Computed values

Calculations on the BaZnOS(010) (Cmcm)/BaSnO3(110) (Pm-3m) interface, lattice match 4 with r2SCAN+rVV10 with HSE06 band edges yield a band offset VBM(BaZnOS) − VBM(BaSnO3) of 1.05 eV and a band offset CBM(BaZnOS) − CBM(BaSnO3) of 1.84 eV.
With r2SCAN+rVV10, we obtain for Pt2Si3(10-10) (P6_3/mmc) grown on Pt2Si(100) (I4/mmm) an ideal work of separation of 2.50 J m-2, a shortest distance across the interface of 2.31 Å and a contact potential of -0.348 eV.
With r2SCAN+rVV10 with HSE06 band edges, we obtain for P212121 BeO2H2(001) on P213 RuSi(110) a band offset VBM(BeO2H2) − VBM(RuSi) of -4.39 eV and a band offset CBM(BeO2H2) − CBM(RuSi) of 2.51 eV.
Calculations on Rh2Ir (space group Cmcm) with r2SCAN yield an E_form of -0.02 eV atom⁻¹.
With r2SCAN+rVV10 with HSE06 band edges, we obtain for MoSi2N4 on WSe2 (remark: this method failed a lab check: barrier for holes) a band offset VBM(WSe2) − VBM(MoSi2N4) of 0.769 eV.
Calculations on monolayer antimonene on Rh(111) with r2SCAN+rVV10 (remark: the sheet didn't stay whole) yield a rigid work of separation of 2.04 J m-2, an equilibrium interlayer distance d_eq of 2.31 Å, a contact work function of 5.26 eV and a vacuum-level shift ΔE_vac upon sheet adsorption of -0.762 eV.
Calculations on Na(100) (Im-3m) grown on MoO3(100) (Pnma) with r2SCAN+rVV10 yield a shortest distance across the interface of 2.20 Å and an interfacial dipole shift of -3.92 eV.
With r2SCAN+rVV10, we obtain for V(100) (Im-3m) grown on BaNbO3(100) (Pm-3m) an ideal work of separation of 4.50 J m-2, a shortest distance across the interface of 1.96 Å and a contact potential of 1.61 eV.